hexagonal PaOs3B(10-12) (P-6m2, hexagonal)
functional: r²SCAN
specific surface energy: 2.10 J/m²

trigonal MnInO2(BO3) (P3c1, trigonal)
functional: r2SCAN+U
E_form: -2.15 eV/atom

monoclinic thallium gallium diselenide (TlGaSe2) (C2/c, monoclinic)
functional: DD-r2SCANH with spin-orbit coupling
calculated energy gap: 2.03 eV
measured: TlGaSe2 (monoclinic, C2/c): band gap 1.95 eV (indirect)

Ca2YP (Pnma)
functional: r²SCAN
mass per unit volume: 2.83 g/cc
E_hull (compound itself excluded from the hull): 175 meV per atom
E_coh per atom: 3.68 eV/atom
DOS(E_F): 0.14 per eV per atom